Simulation summary

At the LDA level, the (100) surface of AgCd2GaSe4 [I-42m] (t_film = 12.0 Å) (remark: doubtful: it includes the strain energy of another functional's geometry) shows a surface energy per unit area of 0.7 J/m².
At the r²SCAN level, RhCo3Ni2 [P3m1] shows a heat of formation of 0.0 eV/atom.
According to HSE06, TaTi9Rh6 [Cm] (pair in the far arrangement) has a density of states N(E) averaged over approximately E_F ± 0.4 eV of 0.574 states/eV per atom.
According to r²SCAN, the (100) surface of rutile-type CrO2 (t_film = 11.0 Å) has a magnetic moment of 0.7 μ_B/atom.